Simulation summary

crystal  symmetry  method  remark  result
chalcopyrite ZnGeSb2  I-42d  r2SCAN+rVV10  -  electron density of states mass 0.056 m_e; effective density of conduction states at 300 K 3.4e+17 per cm³; distance to the next conduction band 0.03 eV; hole mass 0.24 m_e; hole density of states mass 0.39 m_e; effective density of valence states at 300 K 6.1e+18 per cm³
RbKCO3  C2/c  r2SCAN meta-GGA  elastically unstable  elastic constant (C11) 83.3 GPa; elastic constant (C12) 29.5 GPa; elastic constant (C13) 22.0 GPa; elastic constant (C22) 82.9 GPa; elastic constant (C23) 20.5 GPa; elastic constant (C33) 41.3 GPa
orthorhombic GeSeCl2  Pnna, #52  r2SCAN+rVV10  -  energy above hull 14 meV/atom; cohesive energy 3.17 eV/atom; density 3.23 g/cm³
monoclinic rubidium nickel neptunium sulfide Rb2Ni2NpS4  C2/m, #12  HSE06 hybrid DFT  -  calculated gap of one spin 2.93 eV
Pt2IrTe6  C2/m  r2SCAN+rVV10  -  mean Bader basin volume (Pt) 20.5 Å³; mean Bader basin volume (Ir) 20.1 Å³; mean Bader basin volume (Te) 30.0 Å³
hexagonal lanthanum iridium gallium silicide La3IrGa3Si2  P-62m, #189  r2SCAN meta-GGA  -  volume 22 Å³/atom
rhombohedral Mg-Pd compound Mg7Pd  R-3m, #166  r2SCAN meta-GGA  -  mean Bader basin volume (Mg) 15.5 Å³; mean Bader basin volume (Pd) 52.2 Å³
monoclinic Mg3MnO2(BO3)2  C2/m, #12  r2SCAN+U  -  elastic constant (C44) 56.4 GPa; elastic constant (C55) 106 GPa; elastic constant (C66) 43.9 GPa; elastic constant (C15) -13.4 GPa; elastic constant (C25) -6.8 GPa; elastic constant (C35) 10.2 GPa